Calculations on Ru (single atom) / free-standing pristine 1L 1T-SnS2 with RPBE on r²SCAN+rVV10 geometries (remark: not checked against measurements; assumes that the spin changes freely) yield a permeation barrier across the sheet, referenced to the landing site of 1.94 eV.
Calculations on Al/1H-NbS2 monolayer with one upper-face S monovacancy (one Al atom, no substrate) with r²SCAN+rVV10 on rev-vdW-DF2 geometries (remark: not checked against measurements; noisy, as this method makes the sheet falsely magnetic) yield an activation energy for passing through the sheet from above, starting from the landing site of 2.36 eV and an activation energy for passing through the sheet from below, starting from the landing site of 1.97 eV.
Calculations on one W atom on free-standing monolayer 1H-MoSe2 with two Se vacancies, one in each face and as close as they can be with RPBE on r²SCAN+rVV10 geometries (remark: not checked against measurements; leaving the opening costs more) yield a permeation barrier across the sheet, referenced to the landing site of 2.49 eV.
Calculations on one cesium atom on an unsupported 1T-phase PtS2 monolayer with one sulfur vacancy on the upper side with HSE06+rVV10 on r²SCAN+rVV10 geometries (remark: not checked against measurements) yield an activation energy for passing through the sheet from above, starting from the landing site of 6.69 eV and an activation energy for passing through the sheet from below, starting from the landing site of 6.46 eV.
With r²SCAN+rVV10, we obtain for one gold atom on an unsupported 1H-WSe2 monolayer with a pair of selenium vacancies stacked directly above one another in the two faces (remark: not checked against measurements) a permeation barrier across the sheet, referenced to the landing site of 2.31 eV.
Calculations on one Mo atom on free-standing single-layer 1H-MoS2 with 2 S vacancies at nearest separation across the two faces, at +6% (tensile) biaxial strain with HSE06+rVV10 on r²SCAN+rVV10 geometries (remark: not checked against measurements; assumes that the spin changes freely; leaving the opening costs more) yield a permeation barrier across the sheet, referenced to the landing site of 1.29 eV.
Calculations on lone cobalt adatom on suspended monolayer graphene with a subnanometre pore of one missing C6 ring, its 6 rim atoms replaced by oxygen with HSE06+rVV10 on r²SCAN+rVV10 geometries (remark: not checked against measurements; assumes that the spin changes freely) yield a permeation barrier across the sheet, referenced to the landing site of 1.41 eV.
Calculations on 1T-HfS2 monolayer, free-standing, with adjacent upper-face and lower-face S vacancies at minimum separation and one Ag atom with rev-vdW-DF2 on r²SCAN+rVV10 geometries (remark: not checked against measurements) yield a permeation barrier across the sheet, referenced to the landing site of 1.52 eV.
Calculations on a single Ru atom on unsupported graphene with a 5-7-7-5 Stone-Wales defect with HSE06+rVV10 on r²SCAN+rVV10 geometries (remark: not checked against measurements; assumes that the spin changes freely) yield a permeation barrier across the sheet, referenced to the landing site of 3.12 eV.
Calculations on lone Cs atom on a substrate-free h-BN monolayer with a four-atom hole left by taking out one B and its three nearest neighbours with HSE06+rVV10 on r²SCAN+rVV10 geometries (remark: not checked against measurements) yield a permeation barrier across the sheet, referenced to the landing site of 6.52 eV.
With r²SCAN+rVV10, we obtain for one Ir atom on free-standing monolayer 1T-ZrS2 with one S vacancy in the upper face (remark: not checked against measurements) an activation energy for passing through the sheet from above, starting from the landing site of 1.45 eV and an activation energy for passing through the sheet from below, starting from the landing site of 1.94 eV.
With HSE06+rVV10 on r²SCAN+rVV10 geometries, we obtain for Fe/1H-MoSe2 monolayer with one upper-face Se monovacancy (one Fe atom, no substrate) (remark: not checked against measurements) an activation energy for passing through the sheet from above, starting from the landing site of 2.44 eV and an activation energy for passing through the sheet from below, starting from the landing site of 0.40 eV.
With HSE06+rVV10 on r²SCAN+rVV10 geometries, we obtain for one Ca atom on free-standing graphene with a divacancy whose 4 rim atoms are replaced by N (remark: not checked against measurements; leaving the opening costs more) a permeation barrier across the sheet, referenced to the landing site of 2.11 eV.
With r²SCAN+rVV10, we obtain for one Zn atom on free-standing monolayer 1H-MoS2 with a vacancy of one Mo and all its six S neighbours (remark: not checked against measurements; the empty opening is metastable; the atom falls into the opening, which then holds it; leaving the opening costs more) a permeation barrier across the sheet, referenced to the landing site of 0.00 eV.
Calculations on one Mo atom on free-standing graphene with a single C vacancy, at 2% biaxial tension with HSE06+rVV10 on r²SCAN+rVV10 geometries (remark: not checked against measurements; leaving the opening costs more) yield a permeation barrier across the sheet, referenced to the landing site of 3.70 eV.
Calculations on one bismuth atom on an unsupported 1T-phase TiS2 monolayer with one sulfur vacancy on the upper side with RPBE on r²SCAN+rVV10 geometries (remark: not checked against measurements) yield an activation energy for passing through the sheet from above, starting from the landing site of 3.08 eV and an activation energy for passing through the sheet from below, starting from the landing site of 2.28 eV.
Calculations on one manganese atom on an unsupported 1H-NbS2 monolayer with a pair of sulfur vacancies stacked directly above one another in the two faces with r²SCAN+rVV10 on rev-vdW-DF2 geometries (remark: not checked against measurements; assumes that the spin changes freely; noisy, as this method makes the sheet falsely magnetic) yield a permeation barrier across the sheet, referenced to the landing site of 2.65 eV.
With r²SCAN+rVV10, we obtain for lone gold adatom on suspended monolayer graphene with a subnanometre pore of one missing C6 ring, its 6 rim atoms replaced by nitrogen (remark: not checked against measurements; the atom falls into the opening, which then holds it; leaving the opening costs more) a permeation barrier across the sheet, referenced to the landing site of 0.00 eV.
Calculations on 1T-TiS2 monolayer, free-standing, with adjacent upper-face and lower-face S vacancies at minimum separation and one W atom with r²SCAN+rVV10 (remark: not checked against measurements; the empty opening is metastable; a trap on the path costs more to leave; assumes that the spin changes freely) yield a permeation barrier across the sheet, referenced to the landing site of 1.13 eV.
Calculations on Sr adatom on substrate-free graphene with a V2 (divacancy) defect with r²SCAN+rVV10 (remark: not checked against measurements; assumes that the spin changes freely) yield a permeation barrier across the sheet, referenced to the landing site of 4.55 eV.
With RPBE on r²SCAN+rVV10 geometries, we obtain for W (single atom) / free-standing pristine 1L 1T-PtS2 (remark: not checked against measurements; assumes that the spin changes freely) a permeation barrier across the sheet, referenced to the landing site of 1.98 eV.
Calculations on one Sc atom on free-standing monolayer h-BN with a single B vacancy whose 3 rim atoms are replaced by O with r²SCAN+rVV10 (remark: not checked against measurements) yield a permeation barrier across the sheet, referenced to the landing site of 1.89 eV.
With RPBE on r²SCAN+rVV10 geometries, we obtain for free-standing monolayer 1T-PtSe2 with one Pt vacancy and one adsorbed Rh atom (remark: not checked against measurements; may not be converged; a trap on the path costs more to leave; from below, a trap on the path costs more to leave; leaving the opening costs more) an activation energy for passing through the sheet from above, starting from the landing site of 0.29 eV and an activation energy for passing through the sheet from below, starting from the landing site of 2.97 eV.
With r²SCAN+rVV10, we obtain for Ti/1H-MoS2 monolayer with one upper-face S monovacancy (one Ti atom, no substrate) (remark: not checked against measurements; the top is a crossing of two electronic states; assumes that the spin changes freely) an activation energy for passing through the sheet from above, starting from the landing site of 4.83 eV and an activation energy for passing through the sheet from below, starting from the landing site of 2.83 eV.